Simulation summary

Ni2Cu2In5Bi (P3m1, No. 156) by DFT (PBEsol) → enthalpy of formation -0.01 eV atom⁻¹